DFT results

CdSeSnTe (Pmm2) by PET-OMat-S (machine-learned potential) → VRH shear modulus G 13.16 GPa, Hill-averaged Young's modulus 33.38 GPa
Cu₂RuTi₃ (Pmmn) by MACE-MPA-0 (machine-learned potential) → VRH shear modulus G 57.56 GPa, Hill-averaged Young's modulus 151.7 GPa, polycrystalline Poisson's ratio ν (Hill average) 0.317, longitudinal sound velocity vl (polycrystalline) 5.521 km/s, transverse wave speed cT in a polycrystalline solid 2.856 km/s, Debye temperature from elastic constants 389.6 K
CdTe₃Zn₂ (Cm), ordering with Cm symmetry, 44% of pairs unlike by PET-OMat-S (machine-learned potential) → VRH shear modulus G 18.11 GPa, Hill-averaged Young's modulus 47.07 GPa, polycrystalline Poisson's ratio ν (Hill average) 0.299, longitudinal sound velocity vl (polycrystalline) 3.405 km/s, transverse wave speed cT in a polycrystalline solid 1.822 km/s, Debye temperature from elastic constants 191.3 K
ordered GaP₀.₇₅Sb₀.₂₅ (Amm2) by GFN1-xTB (tight binding) → VRH shear modulus G 33.18 GPa, Hill-averaged Young's modulus 85.16 GPa, polycrystalline Poisson's ratio ν (Hill average) 0.283, theoretical Vickers hardness (Hv, empirical model) 5.011 GPa, longitudinal sound velocity vl (polycrystalline) 5.061 km/s, transverse wave speed cT in a polycrystalline solid 2.784 km/s
ZrNb2MoN4 (P-3m1) by PET-OMAD-S (machine-learned potential) → VRH shear modulus G 164.2 GPa, Hill-averaged Young's modulus 414.9 GPa, second-order elastic constant C11 454.4 GPa, second-order elastic constant C12 177.8 GPa, second-order elastic constant C13 188.6 GPa, second-order elastic constant C33 644.4 GPa
F₆Li₂Mn (P4₂/mnm) by PBE → VRH shear modulus G 27.44 GPa, Hill-averaged Young's modulus 69.27 GPa, second-order elastic constant C11 80.89 GPa, second-order elastic constant C12 39.40 GPa, second-order elastic constant C13 24.10 GPa, second-order elastic constant C33 100.0 GPa
AgGaO₂ (I4̄2d) by MACE-MPA-0 (machine-learned potential) → VRH shear modulus G 13.17 GPa, Hill-averaged Young's modulus 37.67 GPa, second-order elastic constant C11 110.9 GPa, second-order elastic constant C12 102.5 GPa, second-order elastic constant C13 77.54 GPa, second-order elastic constant C33 95.59 GPa
ordered W₀.₅Mo₀.₅Co₃ (P6̄m2) by PET-OMat-S (machine-learned potential) → VRH shear modulus G 132.0 GPa, Hill-averaged Young's modulus 335.0 GPa, second-order elastic constant C11 433.2 GPa, second-order elastic constant C12 166.0 GPa, second-order elastic constant C13 129.5 GPa, second-order elastic constant C33 460.3 GPa